Li₄SnO₄ in #2 was studied in MACE-MPA-0 (machine-learned potential), where its bulk modulus equals 74 GPa.
CsKCdSe₂ in #115 was studied in DFT (PBEsol), where its formation energy equals -0.63 eV per atom.